First-principles data

DFT (PBEsol) predicts that trigonal CrWTaN3 (space group P3m1) has a computed band gap of 0.0 eV.